Computed values

According to r²SCAN, monoclinic KCaBO3 [No. 12] has a first-neighbor distance r(B–O) of 1.38 Å, a first-neighbor distance r(Ca–O) of 2.28 Å and a first-neighbor distance r(K–O) of 2.57 Å.
According to r²SCAN, NaBiCu2F8 [I422] has a total magnetic moment per atom of 0.00 μB/atom.
According to r2SCAN+rVV10, triclinic C15H10BBrF2N2 [No. 2] has a CBM effective mass of 3.90 m0.
According to HSE06, orthorhombic LaMgH5 [No. 63] has a theoretical band gap Eg of 2.43 eV.
According to r²SCAN, tetragonal K3SiF7 [No. 127] has an effective mass of electrons in the (001) plane of 0.55 m0 and an effective electron mass in the c direction of 0.56 m0.
According to r²SCAN, BaLa2Ni4Ga2 [C2/m] has a Ni 3d electron count per atom (filled states) of 8.9, a band center ε_3d − EF of occupied Ni states of -1.79 eV, a Ga 4s electron count per atom (filled states) of 1.3, a band center ε_4s − EF of occupied Ga states of -6.79 eV, a Ga 4p electron count per atom (filled states) of 2.6 and a band center ε_4p − EF of occupied Ga states of -2.49 eV.
At the r²SCAN level, SrMg2Ag3 [Cmcm] shows an Ag 4d electron count per atom (filled states) of 9.9 and a band center ε_4d − EF of occupied Ag states of -5.11 eV.
According to r²SCAN, orthorhombic CuInCrS4 [No. 74] has an abs(CQ) for In of 30.0 MHz, a highest ν_NQR(In) of 4.87 MHz, a Cr-site Vzz of -0.57 ×10²¹ V/m², a (Vxx − Vyy)/Vzz at the Cr site of 0.05, an abs(CQ) for Cr of 2.07 MHz and a highest ν_NQR(Cr) of 1.03 MHz.
At the r²SCAN level, RbLiInF5 [C2/c] shows a CBM effective mass of 0.68 m0.
According to r2SCAN+U+rVV10, monoclinic Tl3Mn2I8 [No. 12] has a magnetic moment on the manganese atom of 4.47 μ_B.
According to r2SCAN shifted to the HSE06 gap with spin–orbit coupling, tetragonal KBaPaO4 [No. 107] has a real part of the refractive index at 589 nm with the electric field perpendicular to c of 1.84 and a refractive index nc at 589 nm of 1.91.
At the r²SCAN level, rhombohedral K2Nd2IrO7 [No. 167] shows an O 2p electron count per atom (filled states) of 4.9 and a normalized first moment of the occupied O 2p projected density of states about the VBM of -2.17 eV.